Calculated properties

The band of the Si-O stretch of OH bonded to Si (the lower in wavenumber of 2 such; 6 modes per cell) at the reacting site before the step O-H* + Hf(NMe2)4 → O-Hf(NMe2)3* + HNMe2 on (0001) face of 4H-SiC with each surface silicon capped by a single OH group (1.0 nm² cell) was studied in rev-vdW-DF2 (remark: an idealized termination), where its d_avg of the bonds involved in the stretching mode equals 1.670 Å.

The band of the antisymmetric Mo-O stretch of O bonded to two Hf and Mo (mixed with the symmetric Hf-O stretch of O bonded to two Hf and Mo; the lower in wavenumber of 2 such; one mode per cell) at the reacting site after the step O-H* + O-MoO2Cl* → (O)2MoO2* + HCl (earlier: MoO2Cl2 binds at O-H and loses Cl as HCl) on hydroxylated (001) surface of monoclinic HfO2 with 7.6 bridging OH groups per nm² (1.1 nm² cell) was studied in DFT (PBEsol) (remark: the product may have lower forms), where its d_avg of the bonds involved in the stretching mode equals 1.981 Å.